{"compound": "Ge(111):H (1 H per top Ge)", "system": "etch step (*Ge)2Ge(OH)2 + H2O(g) + NH3(g) → (*Ge)Ge(OH)3 + *GeH + NH3(g) (H2O breaking the Ge-Ge back bond, with NH3 as the proton's relay; once the site has reacted with 1 H2O), 1.25 nm² cell", "method": "RPBE//r2SCAN+rVV10", "remark": "r2SCAN+rVV10 missed its lab check on barriers; a higher saddle may lie on the way; the saddle covers only a later part of the step", "activation barrier (from the adsorbed state) [eV]": 2.15, "transition-state energy (relative to the separated reactants) [eV]": 1.79}